DFT results

Formula, Case, Functional, Remark, "Apparent activation barrier, referenced to the gas-phase reactant [eV]", "ETS(covered) − ETS(clean), both relative to the gas phase [eV]"
the reaction MoO2I2* → MoOI2* + O* on Mo(110) precovered with 14.3 Al per nm², 1.12 nm² cell, r2SCAN+rVV10//rev-vdW-DF2, the same calculation in rev-vdW-DF2 missed its lab check on clean surfaces' barriers, -4.26, 2.29